Q: What does PBEsol on HSE06 geometries give for a vacancy of O in Si2N2O [Cmc21] (charge -1, spin 1/2, about C1 symmetry)?
A: The summed spin population Σρ(N) is 0.26 electrons, the summed spin population Σρ(O) is 0.07 electrons and the summed spin population Σρ(Si) is 0.67 electrons.

Task: estimate the HSE06 result for a complex of the nitrogen vacancy and a silicon-on-nitrogen antisite in beta-Si$_3$N$_4$ (S = 1/2 center of charge +1 and roughly C1 symmetry, on one N site coordinated by 3 Si at 1.73 Å on average and another by 3 Si at 1.74 Å on average).
Answer: summed spin population Σρ(N) 0.29 electrons and summed spin population Σρ(Si) 0.71 electrons